MgCu2GeTe4 in I-42m | HSE | theoretical band gap 0.9 eV
Nb5In in P4/mmm, +3.6% equibiaxial strain in (001), other strain components zero | r²SCAN | theoretical band gap 0.0 eV
CdMg3S2Te2 in Pm | GGA-PBEsol (remark: doubtful) | average ε∞ 5.603 | directionally averaged long-wavelength refractive index 2.367
SrCa2SSe2 in Immm, -3.6% equibiaxial strain in (001), other strain components zero | HSE | theoretical band gap 2.7 eV
Sc3In3GaN7 in R3m, +1% biaxial strain in the (0001) plane | r²SCAN | E_strained − E_unstrained 3.348 meV per atom | average in-plane normal stress (+ tensile, − compressive) 4.527 GPa
VP2 in C2/m | HSE | lowest optical phonon frequency at Γ (imaginary shown as negative) 239.9 cm^-1
PbMgSSe in C2/m | r²SCAN | theoretical band gap 1.3 eV
CsLiMnTe2 in I-4m2, (001)-plane biaxial strain: +1.6% | HSEsol (remark: not the ground state) | highest spin magnetic moment among all atomic sites 4.629 Bohr magnetons | E_strained − E_unstrained 2.190 meV per atom | average in-plane normal stress (+ tensile, − compressive) 0.675 GPa